Computed values

According to HSE06@PBE, ZrWO₅ [Pm, #6] ((100) biaxial strain, ε = -4.5%) has a calculated minimum direct energy gap of 4.583 eV.

At the LDA level, CdSiN₂ [R3m, #160] ((0001) biaxial strain, ε = -1%) shows a volume of 11.6 Å³ per atom.

According to r²SCAN, AuPdSnBi [P3m1, #156] (remark: doubtful) has a mean magnitude of the group velocity on the Fermi surface of 9.293 10⁵ m/s.

At the LDA level, InSbS₃ [R3m, #160] shows a formation energy per atom of -0.54 eV atom⁻¹.